Simulation summary

Formula; Space group; System; Theory; Remark; Result
monoclinic gallium oxide; -; vacancy-Al pair (Vac_O–Al_Ga), with the O site 3-coordinated by Ga (⟨d⟩ = 1.91 Å) and the Ga site 6-coordinated by O (⟨d⟩ = 2.00 Å), net spin moment 0 μ_B at q = +2, 1 μ_B at q = +1, q = +2 metastable; r²SCAN + one-dimensional multiphonon theory with HSE06 coupling; "one charge is never the lowest (negative U); the pair isn't bound at some charges; one vibration describes it poorly; the host also self-traps holes; the repulsion is overstated; such values missed their lab check badly, and real capture can be far faster"; direct multiphonon capture cross-section at 300 K (hole capture at charge +1) 1.5e-22 cm²
Ga-Zn-O in the amorphous phase (Ga:Zn at. ratio 1:1); -; "Ga atom (bonded to 4 O; 3.65 Å from the defect) at interstitial H (charge +1; as a hydroxyl; nearest metals Zn at 2.3 Å, Zn at 2.4 Å, Zn at 2.4 Å, Zn at 2.6 Å and Ga at 3.6 Å)"; HSE06 on r²SCAN geometries; "such values missed their lab check; a learned potential made the glass"; quadrupole coupling C_Q of ⁷¹Ga 17.8 MHz
Zn-doped SiGe (F-43m, 3.7×10²⁰ cm⁻³, 1.56% of Si sites substituted); -; non-SOC calculation, ordered alloy host at its undoped r2SCAN lattice constants, periodic neutral impurity array; LAK on r²SCAN geometries; not checked against measurements; "energy of the conduction valley at L relative to the band edge (undoped host) 0.451 eV; change on doping in the energy of the conduction valley at L relative to the band edge -0.007 eV"
La/H co-substituted polar orthorhombic HfO2, La at 3.12% of the cation sublattice and H at 1.56% of the anion sublattice; -; fully relaxed, one Hf31LaO63H SQS, uniform switching through the tetragonal P4_2/nmc structure; HSE06 on r²SCAN+rVV10 geometries; not checked against measurements; switching barrier 79.6 meV per formula unit
α-cristobalite SiO2(101) with 4.9 single silanols per nm²; -; loss peak (mostly the antisymmetric deformation of CH3 bonded to Si) in the infrared difference spectrum (after less before, reacting groups only, field normal to the surface, 20 cm-1 line width) of the step O-SiMe3* + BCl3 → O-BCl2* + SiMe3Cl (earlier: SiMe3(NMe2) binds at O-H and loses NMe2 as HNMe2), 1.6 nm² cell; r²SCAN+rVV10; "not checked against measurements; the product may have lower forms"; infrared intensity lost (per cell, as that of one line of the same height) 7.5 km/mol
bare (100)-oriented TiN surface; -; ordered monolayer of the sulfonic acid C4H10O3S (R-SO3H → RSO3* + ½ H2, R = butyl); BEEF-vdW on rev-vdW-DF2 geometries; "not checked against measurements; a small difference, which magnifies errors"; "reaction energy per added molecule (on going from 3.20 to 3.74 per nm², negative if favourable) -1.2 eV; reaction energy per added molecule (on going from 3.74 to 4.48 per nm², negative if favourable) -2.2 eV"
monoclinic ZrO2; P21/c; Co on Zr's site, charge +1, spin 2, about C1 symmetry, nucleus: O with 1 Co at 2.19 Å and 2 Zr at 2.25 to 2.28 Å, 2.19 Å from the atom with the most spin; HSE06; "a lower, rearranged state exists; the ground state is unsure"; net p spin on the atom (in its PAW sphere) 0.765 electrons
H3O⁺-assisted cleavage of the Nb–N bond in NbO(OH)2-NHNbO(OH)2 (a model cluster for the oxidized niobium nitride surface) by HF in water; -; via initial addition of the incoming ligand to the metal, 1 M etchant as a preformed complex, 3 added explicit waters; LC-ωPBE-D3(BJ)/SMD//B3LYP-D4; "this method missed its lab check; the change with temperature is unreliable; the metal has fewer neighbors than in many solids, so may react far more easily than its film; the metal may hold too few waters; ωB97M-V's barriers on metals are below measured ones; forms with a further bridge, which can be much lower, were left out"; log10 of the Eyring rate per bond in s⁻¹ (80 °C, 1 mol/L of preassociated etchant) 7.8
isolated Sb adatom on Mo(211); -; -; transition-state theory on PBEsol with r²SCAN+rVV10's prefactor; "the same calculation in r2SCAN+rVV10 missed its lab check on barriers; the prefactor is assumed, and may be tenfold off"; "rate per path of exchange with a surface atom (25 °C) 1.3e-16 s⁻¹; rate per path of exchange with a surface atom (100 °C) 5.7e-11 s⁻¹; rate per path of exchange with a surface atom (250 °C) 0.00016 s⁻¹; rate per path of exchange with a surface atom (400 °C) 0.60 s⁻¹"
wurtzite GaN; P63mc; Mg on Ga's site next to P on N's site, charge 0, spin 1/2, about C3v symmetry, nucleus: Ga with 4 N at 1.93 to 1.98 Å, 4.92 Å from the atom with the most spin, mean of 3 alike; DD-PBE0 on HSE06 geometries; -; "quadrupole coupling eQVzz/h of ⁶⁹Ga 9.13 MHz; net spin on the atom (in its Voronoi cell) 0.004 electrons"
the sublimation In2(C7H16NO2)2(Me)4(s) → In2(C7H16NO2)2(Me)4(g) (C7H16NO2 has SMILES COCCNCC(C)(C)[O-]); -; molecular crystal, space group P-1, 2 formula units per primitive cell, hypothetical packing copied from the Al analogue; r²SCAN-D4//rev-vdW-DF2; the same calculation in rev-vdW-DF2 missed its lab check on differences between like compounds; "static sublimation energy (no vibrations) 135.7 kJ/mol; sublimation enthalpy at 298 K (estimated as the static energy minus 2RT) 130.7 kJ/mol; D4 dispersion part of the static sublimation energy 90.2 kJ/mol"
Be/Hf co-substituted wurtzite GaN with cation-site fractions of 16.7% Be and 16.7% Hf; -; stress-free, Ga32Be8Hf8N48 SQS supercell, one configuration; r²SCAN+rVV10; -; "mean Born effective charge of Ga (perpendicular to c) 2.68 e; mean Born effective charge of Ga (along c) 2.79 e; mean Born effective charge of Be (perpendicular to c) 1.87 e; mean Born effective charge of Be (along c) 1.92 e; mean Born effective charge of Hf (perpendicular to c) 3.58 e; mean Born effective charge of Hf (along c) 4.31 e"
gaseous CoCp(CO)(py); -; name: carbonyl(cyclopentadienyl)(pyridine)cobalt; ωB97M-V//ωB97X-D3(BJ); "a ground state's spin is unsure; spin-contaminated"; change in the anion's energy on relaxing from the neutral's geometry -0.30 eV
diamond cubic Si; Fd-3m; Ga on Si's site next to Te on Si's site, charge 0, spin 1/2, about C3v symmetry; r²SCAN on HSE06 geometries; "the cell is far too small for this state; sensitive to the k-mesh"; "net spin on all the Ga atoms 0.01 electrons; net spin on all the Si atoms 0.96 electrons; net spin on all the Te atoms 0.02 electrons"
RuAl(110) (clean surface); -; "surface Ru atom (bonded to 6 Al and 4 Ru, and to 3 C of the adsorbate; 0.4 Å above the adsorbate-free surface's top heavy atom) beside intact adsorbed (2,4-dimethylpentadienyl)(ethylcyclopentadienyl)ruthenium, θ = 1.00 nm⁻²"; RPBE ΔSCF on r²SCAN+rVV10 geometries; "its lab check passed, but had no case like this; partly dissociated, with a bond stretched by over 18%"; core-level Ru 3d5/2 binding-energy shift (relative to the substrate's own line) 0.72 eV
CH3CH2CH2C* → CH3CH2CHC* + H* on the Ni/Si-terminated NiSi(010) surface (lattice parameters b < a < c); -; -; harmonic transition-state theory on rev-vdW-DF2; this method missed its lab check on barriers; "log10 of the forward rate constant in s⁻¹ (200 °C) 8.0; log10 of the forward rate constant in s⁻¹ (300 °C) 8.9; log10 of the forward rate constant in s⁻¹ (400 °C) 9.5; log10 of the backward rate constant in s⁻¹ (300 °C, per site at unit coverages) 6.4"
uncharged aqueous species [Cd(CH2N5)2(H2O)4]; -; "distorted octahedral, singlet, ligand bound by 2 ring N; ligand, in any protonation state: 5-aminotetrazolate"; B3LYP-D4/C-PCM with no outer waters; -; "bond length from Cd to the ligand's ring N 2.239 Å; bond length from Cd to water 2.444 Å"
wet-etch step in which aqueous HF2⁻ breaks the Si-Ge bond of the SiGe cluster model SiH2(GeH3)-GeH3; -; 1 M etchant, 2 more waters treated explicitly, associative channel, distinct from the lowest-lying path found; ωB97M-V/SMD//B3LYP-D4; "this method missed its lab check; ωB97M-V's barriers for Ge and SiGe are far above those from measured etch rates"; Gibbs energy barrier at 25 °C (largest rise from the reactants or any minimum reached first) 94.5 kJ/mol
Au interstitial in a-SiO2; -; Fermi level in the centre of the gap; PBEsol on r²SCAN geometries; "not checked against measurements; a learned potential made the glass"; most stable charge state 1 e
wurtzite aluminum nitride; P63mc, No. 186; P dopant on a N site (P_N), spin magnetic moments of 1 and 0 μB in charge states +1 and 0, respectively; HISS; -; "mass-weighted displacement ΔQ between the charge states (+1/0) 1.58 amu^½ Å; largest displacement of an atom between the charge states (+1/0) 0.24 Å"
Si–O bond cleavage in Si(OSiH3)2F-OSiH3 (a cluster model of SiO2) by HF together with H3O⁺ in aqueous solution; -; 1 M pre-complexed etchant, +3 explicit H2O, associative route; ωB97M-V/SMD//B3LYP-D4; this method missed its lab check; Gibbs energy of the third intermediate relative to the separated reactants (adduct, 25 °C) 49.6 kJ/mol
(0001)-oriented wurtzite AlN between shorted (001)-oriented nickel electrodes; -; 8 cation planes thick, fcc Ni strained to fit the film, abrupt single-domain model, at the interface that the polarization points toward; r²SCAN+rVV10; "not checked against measurements; the electrode is strained by up to 5.8%"; "areal density of contacts from the film's Al to the electrode's Ni 25.2 per nm²; shortest length of contacts from the film's Al to the electrode's Ni 2.41 Å; mean length of contacts from the film's Al to the electrode's Ni 2.63 Å"
In-Ga-O in the amorphous phase (In:Ga at. ratio 1:5); -; "O atom (bonded to 3 Ga; 4.00 Å from the defect) at an O vacancy (charge 0; the missing O was bonded to 1 In and 2 Ga; nearest metals Ga at 1.6 Å, Ga at 2.1 Å, In at 2.2 Å, Ga at 3.0 Å and Ga at 3.3 Å)"; r²SCAN; "such values missed their lab check; a learned potential made the glass"; "quadrupole coupling C_Q of ¹⁷O 6.18 MHz; field-gradient asymmetry η 0.10"
bare monoclinic HfO2(-111); -; I atom (bonded to 2 Hf of the surface) of reacted TiI4 (split into I3Ti (on Hf and O) and I (on Hf)), coverage 0.76 per nm²; PBEsol ΔSCF on r²SCAN+rVV10 geometries; "not checked against measurements; other products may be lower"; core-level I 3d5/2 binding-energy shift (relative to I bonded to Ti in gaseous titanium tetraiodide) -2.04 eV